First-principles data

[PBE+D3] Be2TeSe [P-4m2] (remark: doubtful: it includes the strain energy of another functional's geometry): E_mix (ref. BeTe and BeSe, both F-43m) = 33.82 meV/atom
[PBE+D3] ordered BeTe0.75Se0.25 [#215] (remark: doubtful: it includes the strain energy of another functional's geometry): E_mix (ref. BeTe and BeSe, both F-43m) = 24.40 meV/atom